Computed values

[WC] tetragonal Ti2LaBa2O7 (#139), neutral O monovacancy (VO) (site 3 of 3), 24-site supercell: DOS near E_F (about ±0.4 eV) = 0.384 states/eV per atom
[HSE06] tetragonal CuPd3Sr2Sb4 (#115), Bi incorporated on the Sb sublattice (BiSb) (site 3 of 3), 1 out of 16: DOS near E_F (about ±0.4 eV) = 0.329 states/eV per atom
[HSE06] tetragonal Ru3Sc4Si (#123): DOS near E_F (about ±0.4 eV) = 0.382 states/eV per atom
[LDA] zircon-type VYbO4: DOS near E_F (about ±0.4 eV) = 1.465 states/eV per atom, near-E_F spin polarization = -85.03 %, maximum local spin moment = 0.839 μB
[PBEsol] rhombohedral AuPd (#166), Ag incorporated on the Au sublattice (AgAu), 1 out of 16: DOS near E_F (about ±0.4 eV) = 0.763 states/eV per atom
[HSE06] trigonal WHfN (#156), neutral Hf monovacancy (VHf), 27-site supercell: DOS near E_F (about ±0.4 eV) = 0.312 states/eV per atom
[r2SCAN] Nb2Co3Ag (Ama2): DOS near E_F (about ±0.4 eV) = 1.160 states/eV per atom
[WC] La2Ni4AgP3 (P-4m2): DOS near E_F (about ±0.4 eV) = 0.568 states/eV per atom